{"compound": "NiPdSe3", "space_group": "P21/m", "method": "r²SCAN", "unscreened Drude plasma energy [eV]": 1.88, "smallest principal value of unscreened ħω_p [eV]": 1.67, "energy of the lowest-lying plasmon [eV]": 19.56, "opaque-surface solar absorptance α_sol [%]": 49, "daylight transmission at 10 nm thickness [%]": 29, "width of the hyperbolic region [eV]": 0.00}
{"compound": "HfNb2Re3", "space_group": "P4/mmm", "method": "r²SCAN", "reflectance trough wavelength [nm]": 440, "reflectance at the dip [%]": 51}
{"compound": "Sn2SbAs", "space_group": "R3m", "method": "r2SCAN+rVV10", "volume-normalised absorption cross-section of a small spherical particle in water over 400–700 nm [μm²/μm³]": 7.9, "volume-normalised absorption cross-section of a small spherical particle in water over 700–1350 nm [μm²/μm³]": 2.8}
{"compound": "Fe2Ga3Mn4", "space_group": "P-3m1", "method": "r²SCAN", "average Bader charge of Mn [e]": 0.32, "average Bader charge of Fe [e]": -0.08, "average Bader charge of Ga [e]": -0.37}
{"compound": "Ni2MnGa", "space_group": "C2/m", "method": "r²SCAN", "Drude plasma energy ħΩ_p [eV]": 5.54, "Fermi-surface rms average of vF [×10⁵ m/s]": 6.61, "product of electrical resistivity ρ and carrier mean free path λ [×10⁻¹⁶ Ω m²]": 12.1, "minimum plasma frequency [eV]": 5.39, "highest plasma frequency ωp in any direction [eV]": 5.68, "resistivity scaling figure of merit ρλ for the best axis [×10⁻¹⁶ Ω m²]": 11.0}
{"compound": "C11H8IN3O2", "space_group": "P-1", "method": "r2SCAN+rVV10", "formation energy from the elements [eV atom⁻¹]": -0.09}
{"compound": "Ba2Zn4Sn3Ge", "space_group": "P-4m2", "method": "r²SCAN", "volume [Å³ per atom]": 24.7}
{"compound": "AlCuGeTe4", "space_group": "I-4", "method": "r2SCAN+rVV10 shifted to the HSE06 gap", "calculated optical absorption onset relative to Eg [eV]": 0.60, "direct-transition absorption onset at α = 10 × 10⁴ cm⁻¹ [eV]": 1.69, "α_dir(589 nm) [per μm]": 34, "ideal solar cell efficiency η (thickness L = 0.5 μm, direct absorption) [%]": 14.7}